First-principles data

Within HSE06-D3(BJ)//r2SCAN+rVV10, the reaction [C6H5FN]* + HfCl4 → Cl* + [C6H5FN]HfCl3 at a full inhibitor layer of FC6H4NH2 (bound by FC6H4NH2 + OH* → C6H5NF* + H2O; 3.3 per nm²), less one molecule per cell, on amorphous HfO₂ with 6.7 OH/nm² (A = 1.19 nm² per cell) (remark: not checked against measurements; one patch of a glass that a learned potential made) is found to have a ΔE, separated reactants → separated products of -0.03 eV.
Within transition-state theory on HSE06-D3(BJ)//r2SCAN+rVV10, the reaction AlHMe2 → AlC2H6* + H* (AlHMe2 = hydridodimethylaluminium) at a full inhibitor layer of (dimethylamino)trimethylsilane (bound by SiMe3(NMe2) + H* → SiC3H9* + C2H7N; 2.8 per nm²), less one molecule per cell, on amorphous SiO₂ with 4.1 OH/nm² (10 Pa gas pressure, 1.45 nm² cell) (remark: not checked against measurements; one patch of a glass that a learned potential made; the slab has a lower form; with estimated vibrations) is found to have a base-10 logarithm of the unimolecular rate constant from the adsorbed state in s⁻¹ at 250 °C of 4.9.